We ran AM05 on TlCu2Br3 in Cmcm (on the lattice of CsCu2Br3) and found that its hole mass (harmonic mean over directions) is 2.429 m_e.
When c-zirconia is calculated with LDA, the calculated band gap is 3.26 eV. As measured, it has a band gap of 5.8 eV (cubic fluorite, indirect).
When ZnBa2S3 in Pnma, #62 ((001) in-plane biaxial strain of -0.5%) is calculated with WC, the mean electron mass is 0.53 m_e.
We ran WC on TiIrAl2 in I4/mmm and found that its net moment is 0.33 μB/atom.
We ran PBEsol on Ge3Si5 in Pmm2, #25 ((001) in-plane biaxial strain of +4.5%) and found that its longest distance from Ge to its first shell of neighbours is 2.458 Å and its strain normal to the (001) plane is -3.764 %.
We ran PBEsol on MgCa in R-3m, #166 (chemically ordered, C2/m) (remark: doubtful: it includes the strain energy of another functional's geometry) and found that its energy relative to the R-3m order is -0.018 meV/atom.
We ran PBE0@PBE on tetragonal GeS2 in I-42d (-1.5% biaxial strain in the (110) plane) and found that its calculated smallest direct gap is 4.407 eV.
We ran r2SCAN on La2FeAlO6 in R-3 and found that its largest spin moment on one atom is 4.103 μB.